When tetragonal AlInCo4Ti2 (P4/mmm) is calculated with MACE-MPA-0 (machine-learned potential), the lowest zone-center optical phonon frequency (negative if imaginary) is 121.4 cm-1.
We ran MACE-MPA-0 (machine-learned potential) on tetragonal Ga2Co4FeMn (P4/mmm) and found that its lowest zone-center optical phonon frequency (negative if imaginary) is 124.8 cm-1.
When tetragonal Ni2Mn3 (P4/mmm) is calculated with SevenNet-0 (machine-learned potential), the lowest zone-center optical phonon frequency (negative if imaginary) is 63.43 cm-1.
We ran MACE-MPA-0 (machine-learned potential) on Cu4CrTe3Se (Cm) and found that its lowest zone-center optical phonon frequency (negative if imaginary) is 55.60 cm-1.
We ran PET-OMAD-S (machine-learned potential) on trigonal W5Ti4 (P-3m1) and found that its lowest zone-center optical phonon frequency (negative if imaginary) is 60.62 cm-1.
We ran PBEsol on Ga4Al2PSb5 (P3m1) and found that its lowest zone-center optical phonon frequency (negative if imaginary) is 29.64 cm-1.
We ran SevenNet-l3i5 (machine-learned potential) on orthorhombic Ni3Ti (Pmmn) and found that its lowest zone-center optical phonon frequency (negative if imaginary) is 117.1 cm-1.
We ran SevenNet-0 (machine-learned potential) on ScMnNi4 (F-43m) and found that its lowest zone-center optical phonon frequency (negative if imaginary) is 82.12 cm-1.
We ran PET-OMat-S (machine-learned potential) on tetragonal Hf2GeSi2 (P4/mbm) and found that its lowest zone-center optical phonon frequency (negative if imaginary) is -76.80 cm-1.
We ran SevenNet-0 (machine-learned potential) on hexagonal PdUGe (P-62m) and found that its lowest zone-center optical phonon frequency (negative if imaginary) is 34.72 cm-1.
When orthorhombic Al5InSbAs5 (Pmm2) is calculated with SevenNet-l3i5+D3(BJ) (machine-learned potential), the lowest zone-center optical phonon frequency (negative if imaginary) is 39.41 cm-1.
We ran PBEsol on tetragonal GaInNa2Te4 (I-42m) and found that its lowest zone-center optical phonon frequency (negative if imaginary) is 33.35 cm-1.
We ran SevenNet-0 (machine-learned potential) on HfAg8 (I4/mmm) and found that its lowest zone-center optical phonon frequency (negative if imaginary) is 68.63 cm-1.
We ran HSE06+D3(BJ) on triclinic C10H4Cl5NO2S (P-1) (-1% uniaxial strain along [001]) and found that its lowest zone-center optical phonon frequency (negative if imaginary) is 30.10 cm-1.
When ZnPb4Te2Se3 (Cm) is calculated with PET-OMat-S (machine-learned potential), the lowest zone-center optical phonon frequency (negative if imaginary) is -84.96 cm-1.
When Cu8Ru (I4/mmm) is calculated with PBEsol, the lowest zone-center optical phonon frequency (negative if imaginary) is 143.3 cm-1.
When Hf3Pt (Cmcm) is calculated with PET-OMat-S (machine-learned potential), the lowest zone-center optical phonon frequency (negative if imaginary) is 51.57 cm-1.
We ran MACE-MPA-0 (machine-learned potential) on orthorhombic AlMg3NiCe (Cmcm) and found that its lowest zone-center optical phonon frequency (negative if imaginary) is 61.00 cm-1.
We ran SevenNet-0 (machine-learned potential) on monoclinic ZnPb2NSb (P21/m) and found that its lowest zone-center optical phonon frequency (negative if imaginary) is 20.42 cm-1.
We ran PET-OMAD-S (machine-learned potential) on tetragonal PbPd5P (P4/mmm) and found that its lowest zone-center optical phonon frequency (negative if imaginary) is 72.66 cm-1.
We ran HSE06 on Ba2NiO3F (P4/nmm) and found that its lowest zone-center optical phonon frequency (negative if imaginary) is 43.07 cm-1.
We ran MACE-MPA-0 (machine-learned potential) on trigonal NbBaSb2O8 (P-3m1) and found that its lowest zone-center optical phonon frequency (negative if imaginary) is -102.9 cm-1.
When Co3Ni7 (Amm2) is calculated with PET-OMat-S (machine-learned potential), the lowest zone-center optical phonon frequency (negative if imaginary) is 132.1 cm-1.
We ran MACE-MPA-0 (machine-learned potential) on orthorhombic NbZr3O8 (Pmm2) and found that its lowest zone-center optical phonon frequency (negative if imaginary) is 52.69 cm-1.